{"formula": "bixbyite yttria", "case": "Na incorporated on the Y sublattice (Na(Y)) (site 1 of 2), 1 in 16", "xc": "r²SCAN", "calculated largest energy gap near the Fermi level [eV]": 4.638, "calculated energy gap between occupied and unoccupied states [eV]": 0.000, "expt.": "undoped Y2O3 (cubic, Ia-3): band gap 5.6 eV"}
{"formula": "TaWMo2P4", "sg": "P3m1", "xc": "r²SCAN", "lattice constant a [Å]": 3.254, "c lattice constant [Å]": 12.88}
{"formula": "Sc2Fe3Cu", "sg": "P63/mmc", "xc": "r²SCAN", "calculated bandgap [eV]": 0.00}
{"formula": "(100) Rb2RuCl5Br surface", "sg": "I4mm", "case": "14.1 Å film", "xc": "r²SCAN", "remark": "doubtful: the reference from which the result counts may be unsound", "surface formation energy [J/m^2]": 0.09}
{"formula": "Ba2SrV2O8", "sg": "R-3m", "case": "neutral Sr interstitial (Sr(i)), 26-atom cell", "xc": "LDA+U", "net magnetic moment of the simulation cell (spin only) [μ_B]": 2, "largest atomic spin magnetic moment [μ_B]": 0.960}
{"formula": "InVSe2", "sg": "P-6m2", "case": "Zn incorporated on the In sublattice (Zn(In)), 1 in 9", "xc": "HSE06", "substitution energy E_sub [eV]": 0.50}
{"formula": "RhNiCu4", "sg": "P4/mmm", "xc": "r²SCAN", "remark": "without LO-TO splitting", "highest-frequency Γ mode without LO–TO splitting [1/cm]": 272}
{"formula": "Zr2Pt2SSe7", "sg": "P3m1", "case": "Sb substituting for Se (site 3 of 7), 1 in 21", "xc": "mTASK", "average DOS within approximately ±0.4 eV of the Fermi level [states/eV per atom]": 0.175}